Computed values

Measurements on Cr2BaK2O8 (R-3m) find a density of 3.63 g/cm³. r²SCAN gives Cr₂BaK₂O₈ (space group R3̄m) a ρ of 3.68 g/cm^3, an E_compound − E_competing phases of -18 meV atom⁻¹ and a cohesive energy of the solid of 4.94 eV per atom.

When Ga2PbS4 (orthorhombic, Fddd) is measured, the density is 4.915 g/cm³ (calculated from X-ray cell). r²SCAN predicts that Ga₂PbS₄ (space group I4̄) has a ρ of 4.63 g/cm^3, an E_compound − E_competing phases of 47 meV atom⁻¹ and a cohesive energy of the solid of 3.67 eV per atom.

r²SCAN gives GaNb₂TaB₄ (space group P6̄m2) a ρ of 8.87 g/cm^3, a cohesive energy of the solid of 6.76 eV per atom and a Fermi-level density of states of 0.337 per eV per atom.

r2SCAN+rVV10 gives AgBaP (space group P6₃/mmc) a ρ of 5.95 g/cm^3, an E_compound − E_competing phases of -62 meV atom⁻¹ and a cohesive energy of the solid of 3.87 eV per atom.